Task: estimate the PET-MAD-S 1.6 (machine-learned potential) result for a (101)-oriented surface of Sr$_3$Ca$_4$ (space group I4/mmm, no. 139) (9.0 Å thick film).
Answer: surface energy 0.48 J/m2

Task: estimate the DFT-HSE06 result for a (10$\bar{1}$0)-oriented surface of ZrAgAl (space group P$\bar{6}$2m, no. 189) (11.7 Å thick film) (remark: doubtful: it includes the strain energy of another functional's geometry).
Answer: surface energy 1.89 J/m2

Task: estimate the PET-OMat-S (machine-learned potential) result for a (010)-oriented surface of Ca$_3$Al$_2$Ge$_4$ (space group C2/m, no. 12) (4.1 Å thick film).
Answer: surface energy 0.80 J/m2

Q: What does DFT (LDA) give for a (11$\bar{2}$0)-oriented surface of ordered In$_{0.2}$Al$_{0.8}$As$_{0.8}$Sb$_{0.2}$ (space group R3m, no. 160) (4.1 Å thick film) (remark: doubtful: it includes the strain energy of another functional's geometry)?
A: The surface energy is 0.64 J/m2.

Task: estimate the mBEEF result for a (010)-oriented surface of BaSnO$_3$ (space group C2/c, no. 15) (10.4 Å thick film) (remark: doubtful: it includes the strain energy of another functional's geometry).
Answer: surface energy 0.87 J/m2

Task: estimate the MACE-MPA-0 (machine-learned potential) result for the (10-10) surface of ReO3 (space group P6/mmm) (9.3 Å film).
Answer: surface energy 1.22 J/m2

Q: What does DFT-PBEsol give for a (11$\bar{2}$0)-oriented surface of Al$_4$NP$_3$ (space group R3m, no. 160) (9.2 Å thick film)?
A: The surface energy is 0.58 J/m2.

Task: estimate the DFT-r2SCAN result for a (11$\bar{2}$0)-oriented surface of CsHSe (space group R3m, no. 160) (8.4 Å thick film).
Answer: surface energy 0.17 J/m2

Task: estimate the SG4 result for the (001) surface of SrAg2AlSe4 (space group I222) (11.7 Å film) (remark: doubtful: it includes the strain energy of another functional's geometry).
Answer: surface energy 0.36 J/m2

Task: estimate the PET-OMat-S (machine-learned potential) result for a (100)-oriented surface of BaCaZnP$_2$ (space group Cmc2$_1$, no. 36) (8.3 Å thick film).
Answer: surface energy 0.76 J/m2

Task: estimate the DFT-PBEsol result for a (110)-oriented surface of Fe$_5$Co$_2$Pt$_2$Ni (space group P4mm, no. 99) (7.6 Å thick film).
Answer: surface energy 2.59 J/m2

Task: estimate the MACE-MPA-0 (machine-learned potential) result for the (110) surface of Rb2TcCl2I4 (space group C2/m) (6.1 Å film).
Answer: surface energy 0.02 J/m2

Task: estimate the HISS result for a (110)-oriented surface of ScAu$_2$Zn (space group Fm$\bar{3}$m, no. 225) (4.6 Å thick film) (remark: doubtful: it includes the strain energy of another functional's geometry).
Answer: surface energy 1.10 J/m2

Task: estimate the DFT-HSE06 result for the (11-20) surface of Cs5CuBi2 (space group R-3m) (16.1 Å film).
Answer: surface energy 0.22 J/m2

Task: estimate the r2SCAN+D3(BJ) result for the (101) surface of CaRhAsF (space group P4/nmm) (10.8 Å film).
Answer: surface energy 1.06 J/m2

Q: What does DFT (LDA) give for the (11-20) surface of hexagonal La2O2S (space group P-3m1) (4.0 Å film) (remark: doubtful: it includes the strain energy of another functional's geometry)?
A: The surface energy is 1.02 J/m2.

Q: What does TM give for the (100) surface of CaTl2I4 (space group C2/m) (19.6 Å film) (remark: doubtful: it includes the strain energy of another functional's geometry)?
A: The surface energy is 0.05 J/m2.

Task: estimate the r2SCAN+rVV10 result for a (001)-oriented surface of La$_2$NiAgZn (space group P2$_1$/m, no. 11) (20.7 Å thick film).
Answer: surface energy 0.92 J/m2

Q: What does optB88-vdW give for a (100)-oriented surface of CaPdAuAg (space group I$\bar{4}$m2, no. 119) (6.3 Å thick film) (remark: doubtful: it includes the strain energy of another functional's geometry)?
A: The surface energy is 1.09 J/m2.

Q: What does DFT-HSE06 give for the (110) surface of Y5RhAu4 (space group P4/mmm) (7.5 Å film) (remark: doubtful: it includes the strain energy of another functional's geometry)?
A: The surface energy is 1.07 J/m2.

Q: What does PBEsol+D3(BJ) give for the (110) surface of HgZnO2 (space group I-42d) (5.3 Å film)?
A: The surface energy is 1.16 J/m2.

Task: estimate the PET-OMAD-S (machine-learned potential) result for the (100) surface of Ta4Ir (space group I4/m) (10.7 Å film).
Answer: surface energy 2.74 J/m2

Task: estimate the DFT-r2SCAN result for the (100) surface of Li2SrAsH (space group Cmcm) (4.2 Å film).
Answer: surface energy 0.70 J/m2

Q: What does HSEsol give for a (010)-oriented surface of Ti$_4$Ni$_2$P$_3$ (space group Amm2, no. 38) (16.1 Å thick film) (remark: doubtful: it includes the strain energy of another functional's geometry)?
A: The surface energy is 2.50 J/m2.

Q: What does SevenNet-l3i5 (machine-learned potential) give for a (110)-oriented surface of VPd (space group Pnma, no. 62) (9.8 Å thick film)?
A: The surface energy is 1.74 J/m2.

Task: estimate the PET-MAD-S 1.6 (machine-learned potential) result for the (11-20) surface of MgCd2S2Te (space group P3m1) (8.5 Å film).
Answer: surface energy 0.35 J/m2

Q: What does PET-MAD-S 1.6 (machine-learned potential) give for a (11$\bar{2}$0)-oriented surface of ScSe (space group P6$_3$/mmc, no. 194) (3.7 Å thick film)?
A: The surface energy is 0.75 J/m2.

Q: What does DFT-PBEsol give for a (11$\bar{2}$0)-oriented surface of Ga$_5$N$_2$As$_2$Sb (space group R3m, no. 160) (7.4 Å thick film)?
A: The surface energy is 0.04 J/m2.

Task: estimate the DFT-HSE06 result for a (110)-oriented surface of RuRhAl$_2$ (space group Fm$\bar{3}$m, no. 225) (10.5 Å thick film) (remark: doubtful: it includes the strain energy of another functional's geometry).
Answer: surface energy 2.49 J/m2

Task: estimate the PET-OMat-S (machine-learned potential) result for a (101)-oriented surface of V$_3$Mo$_2$Rh (space group P4/mmm, no. 123) (8.6 Å thick film).
Answer: surface energy 2.67 J/m2

Task: estimate the PET-OMAD-S (machine-learned potential) result for a (100)-oriented surface of LaScIn (space group P4/nmm, no. 129) (9.4 Å thick film) (remark: doubtful: the cells may differ in a second way, such as a distortion that only some of them made, so their differences needn't come from the stated change).
Answer: surface energy 0.90 J/m2

Q: What does MS0 give for a (110)-oriented surface of Ba$_5$Bi$_2$O$_2$ (space group C2/m, no. 12) (10.3 Å thick film) (remark: doubtful: it includes the strain energy of another functional's geometry)?
A: The surface energy is 0.36 J/m2.